Computed values

Compound	Symmetry	Functional	E(trivalent) − E(divalent) [eV per ion]	Volume reduction of the trivalent state relative to the divalent state [%]
YbPb	P4/mmm	r2SCAN+U	0.88	8.5